According to RPBE on r2SCAN+rVV10 geometries, single Re atom on freestanding pristine graphene (remark: not checked against measurements; assumes that the spin changes freely) has a barrier to pass through the sheet from where it lands of 5.35 eV.